formula, symmetry, case, theory, remark, "change in relaxed cleavage energy per phosphorus atom (energy of segregation from the crystal to the cleaved surface, negative means embrittlement) [eV]", "change in relaxed work of separation ΔW_sep/W_sep,0 relative to the pure crystal [%]", relaxed work of separation W_sep (both surfaces combined) [J/m^2]
elemental silicon, "Fd-3m, no. 227", "(111) cleavage with P replacing Si atoms at the fracture plane, 7.8 P atoms/nm² (1 per primitive in-plane cell), charge-neutral supercell, cleaved between atomic layers 2.36 Å apart", DFT (r2SCAN), not checked against measurements, -1.54, -61.4, 1.211